Computed values

K2RuTaO6 [Fm-3m] / r2SCAN / density: 6.22 g/cm^3
Ca2MnFe2O8 [C2] / r2SCAN / density: 4.14 g/cm^3 / formation energy with respect to competing phases: 17 meV atom⁻¹ / cohesion energy: 5.24 eV per atom